Si(001)-(2×1):H surface, apart from the reacting sites, reaction SiH3* + H* → SiH2* + H2(g) (elimination from an adsorbed fragment; the group's H leaves with the other site's H, and its Si atom bonds to that site) at neighbouring atoms of two dimers in one row (Si-SiH3 and Si-H), 2.36 nm² simulation cell | transition-state theory on ωB97M-V//r2SCAN+rVV10 (remark: not checked against measurements) | log10 of the rate constant of crossing the barrier in s⁻¹ (400 °C) -12.9 | log10 of the rate constant of crossing the barrier in s⁻¹ (600 °C) -7.0 | log10 of the rate constant of crossing the barrier in s⁻¹ (800 °C) -3.3 | log10 of the rate constant of crossing the barrier in s⁻¹ (1000 °C) -0.8